Simulation summary

At the DFT-r2SCAN level, Na₃Sc₂AlSe₆ (space group C2/m, #12) shows an effective mass of holes in the a direction of 0.52 m_e, a b-axis hole effective mass of 0.53 m_e and a hole effective mass m_h* normal to the (001) plane of 5.9 m_e.
At the DFT-r2SCAN level, Rb2AcReN4 (space group Pmn21) shows an effective mass of holes in the a direction of 2.3 m_e, a hole effective mass along c of 3.2 m_e and a b-axis hole effective mass of 3.3 m_e.
At the r2SCAN+rVV10 level, C12H10O2 (space group P-1) shows a hole effective mass at 11° from the a axis of 6.9 m_e, a hole mass 5° off [111] of 9.9 m_e and a hole mass 12° off [011̄] of 15 m_e.
At the DFT-r2SCAN level, Pr₅O₄(TeO₃)₂Br₃ (space group C2/m, #12) shows a b-axis hole effective mass of 0.93 m_e and a m* of holes at 8° from the normal to (100) of 24 m_e.
According to r2SCAN+rVV10, ZrTe₂S₆ (space group C2/m, #12) has a m_h at 7° to the (001) plane normal of 0.21 m_e, a b-axis hole effective mass of 0.91 m_e and a hole effective mass at 7° from the a axis of 4.2 m_e.
At the r2SCAN+U+rVV10 level, Mn₂IBrCl₂ (space group R3m, #160) shows a valence-band hole effective mass within the ab plane of 0.80 m_e.
According to DFT-r2SCAN, LAO (space group I4/mcm, #140) has a valence-band hole effective mass within the ab plane of 1.6 m_e and a hole effective mass along c of 2.1 m_e.
At the DFT-r2SCAN level, strontium metasilicate (space group Pna2₁, #33) shows a b-axis hole effective mass of 8.1 m_e, an effective mass of holes in the a direction of 14 m_e and a hole effective mass along c of 15 m_e.
At the DFT-r2SCAN level, lanthanum metaphosphate (space group Cc, #9) shows a hole effective mass m_h* at 12° from [001] of 5.6 m_e, a m* of holes at 12° from the normal to (100) of 17 m_e and a b-axis hole effective mass of 25 m_e.
According to r2SCAN+rVV10, Cs₂TlP (space group Imm2, #44) has a hole effective mass along c of 0.68 m_e, an effective mass of holes in the a direction of 2.4 m_e and a b-axis hole effective mass of 48 m_e.
At the DFT-r2SCAN level, alpha-Li₂MnSnS₄ shows a b-axis hole effective mass of 1.1 m_e and a hole effective mass along c of 3.1 m_e.
At the DFT-r2SCAN level, Tm₂NpN₄ (space group Pbam, #55) shows a b-axis hole effective mass of 3.9 m_e and an effective mass of holes in the a direction of 4.3 m_e.
At the r2SCAN+rVV10 level, InGeF₃ (space group P2₁/m, #11) shows a hole effective mass m_h* normal to the (001) plane of 1.0 m_e, a b-axis hole effective mass of 1.4 m_e and an effective mass of holes in the a direction of 4.5 m_e.
According to r2SCAN+U, Na₄LiCo₃O₈ (space group C2/m, #12) has a hole effective mass at 3° from the a axis of 2.4 m_e, a b-axis hole effective mass of 6.9 m_e and a m_h at 3° to the (001) plane normal of 41 m_e.
At the r2SCAN+U level, RbSr₂Cr₂F₁₁ (space group I4/mmm, #139) shows a valence-band hole effective mass within the ab plane of 18 m_e.
At the r2SCAN+rVV10 level, C₁₃H₁₃F₃N₂O₂ (space group P1̄, #2) shows a m* of holes at 16° from the normal to (100) of 13 m_e and an effective mass of holes at 15° to the b-axis of 29 m_e.
According to DFT-r2SCAN, Ca₃Ce₂ZrN₆ (space group C2/m, #12) has a b-axis hole effective mass of 1.1 m_e, an effective mass of holes in the a direction of 1.1 m_e and a hole effective mass m_h* normal to the (001) plane of 2.7 m_e.
At the DFT-r2SCAN level, Ca₂MgPoO₆ (space group P2₁/c, #14) shows a hole effective mass m_h* at 6° from [001] of 4.2 m_e, a m* of holes at 6° from the normal to (100) of 7.0 m_e and a b-axis hole effective mass of 9.5 m_e.
According to r2SCAN+U+rVV10, RbTl₂VBr₆ (space group R3̄, #148) has a valence-band hole effective mass within the ab plane of 3.6 m_e and a hole effective mass along c of 13 m_e.
According to r2SCAN+rVV10, Bi₂Te₂S (space group R3m, #160) has a valence-band hole effective mass within the ab plane of 0.50 m_e and a hole effective mass along c of 0.82 m_e.
According to r2SCAN+rVV10, PbEu₂SnTe₄ (space group P4/mmm, #123) has a valence-band hole effective mass within the ab plane of 5.1 m_e.
At the r2SCAN+rVV10 level, YPSe₄ (space group P1̄, #2) shows a m_h* (4° from b*) of 0.86 m_e, a hole effective mass m_h* at 8° from [001] of 1.8 m_e and a m* of holes at 8° from the normal to (100) of 4.5 m_e.
According to r2SCAN+U, Fe₂SnCl₆ (space group C2/m, #12) has a hole mass 16° off [101̄] of 1.1 m_e, a hole mass 13° off [101] of 1.8 m_e and a b-axis hole effective mass of 4.6 m_e.
According to DFT-r2SCAN, La₃Mg₂Sb₃O₁₄ (space group R3̄m, #166) has a valence-band hole effective mass within the ab plane of 3.8 m_e and a hole effective mass along c of 3.4 m_e.